Calculated properties

Compound, Space group, System, Theory, Remark, Substitution energy [eV]
zinc-blende MgTe, -, "Na substituting for Mg, 1 in 16", r2SCAN meta-GGA, -, 1.68
AlLa2Ni4P3, P-4m2, "Ga substituting for Al, 1 in 4", r2SCAN+rVV10+SOC, -, -0.01
ZnSnSb2, I-42d, "Pd substituting for Zn, 1 in 10", DFT (PBEsol), doubtful, 0.08
BaGe2Mg2Zn2, R-3m, "Sb substituting for Ge, 1 in 8", SOGGA, doubtful: it includes the strain energy of another functional's geometry, 0.05
WMoS2Te2, P21/m, "I substituting for S (next to 3 W), 1 in 8", PET-OMat-S (machine-learned potential), doubtful: it includes the strain energy of another functional's geometry, 0.77
Cu8GaY3, Cm, "Zn substituting for Cu (site 2 of 4), 1 in 24", r2SCAN meta-GGA, -, -0.27
SnGe3Te4, R3m, "Al substituting for Ge, 1 in 12", SG4, doubtful: it includes the strain energy of another functional's geometry, 0.02
monoclinic InNbO4, -, "Fe substituting for In, 1 in 4", r2SCAN meta-GGA, -, 0.93
AlC3Y3, Pmma, "Cd substituting for Al, 1 in 4", r2SCAN meta-GGA, -, 0.64
Na3HgF6, R3, "Au substituting for Hg, 1 in 4", HSE06 hybrid DFT, doubtful: it includes the strain energy of another functional's geometry, -2.42
ferroelectric LiNbO3, -, "In substituting for Li, 1 in 8", HSE06 hybrid DFT, doubtful: it includes the strain energy of another functional's geometry, 5.02
Ru5Al6, C2/m, "Zn substituting for Al (13-fold site), 1 in 18", PET-OMat-S (machine-learned potential), -, 1.41
InGa3N2As2, Cmm2, "C substituting for N, 1 in 8", DFT-LDA, doubtful: it includes the strain energy of another functional's geometry, 1.94
Cu5In, P-62m, "Cd substituting for In, 1 in 6", r2SCAN+SOC, doubtful: it includes the strain energy of another functional's geometry, 0.17
Hg3MgTe4, P-43m, "Ga substituting for Hg, 1 in 12", DFT-LDA, doubtful: it includes the strain energy of another functional's geometry, -0.02
Cs4AuHCl2, P2/m, "Te substituting for Cl (site 1 of 2), 1 in 8", HSE06 hybrid DFT, -, 3.12
delafossite AgAlO2, R-3m, "As substituting for O, 1 in 14", DFT (PBEsol), -, 7.19
D019 WIr3, P63/mmc, "Pt substituting for Ir, 1 in 18", HSE06 hybrid DFT, -, 0.51
Mg3Zn5O8, R3m, "Ca substituting for Mg (site 3 of 3), 1 in 9", r2SCAN+SOC, -, 0.16
LaSbTeY, R3m, "Bi substituting for Sb, 1 in 7", DFT-LDA, doubtful: it includes the strain energy of another functional's geometry, 0.47
Ba3HfO9Ti2, P-3m1, "vanadium substituting for Ti, 1 in 4", r2SCAN+rVV10, doubtful: the cell's symmetry or starting geometry may have kept it from a lower structure, 2.47
Al2InN6Sc3, Pm, "Ti substituting for Sc (site 2 of 3), 1 in 6", r2SCAN+D3(BJ)-ATM, -, 1.25
CrGa4, R-3m, "W substituting for Cr, 1 in 5", r2SCAN+rVV10, -, 0.32
RaAgSF, P4/nmm, "Cd substituting for Ag, 1 in 8", N12, -, 0.68